Calculations on a neutral interstitial H atom in La2ZnGa2 (space group C2/m, #12) (30 atoms/cell) with r²SCAN yield a maximum displacement of a host atom from its unrelaxed position of 0.172 Å.